* AgCaClTe (space group No. 12): r2SCAN+D3(BJ) hole mass (harmonic mean over directions) 0.568 m_e
* C₃CrTa₂ (space group No. 164): PBEsol+DMFT largest lasting moment of a d shell in the paramagnet 1.559 μB, largest instantaneous moment of a d shell 2.365 μB
* Rh₃SiZr₂ (space group No. 166), As substituting for Si, 1 in 4: DFT (r2SCAN) density of states within about 0.4 eV of the Fermi level 0.655 states/eV per atom
* Mo₂Si₃Ti₃ (space group No. 38): hybrid DFT (HSE06) density of states within about 0.4 eV of the Fermi level 0.486 states/eV per atom